First-principles data

isolated neutral Ir–Au atom pair, lowest electronic state found, positive if the Au end is positive by scalar-relativistic r²SCAN → dipole moment at a separation of 1.6 Å 0.68 D, dipole moment at a separation of 1.8 Å 0.97 D, dipole moment at a separation of 2 Å 0.15 D, dipole moment at a separation of 2.2 Å 0.03 D, dipole moment at a separation of 2.4 Å -0.14 D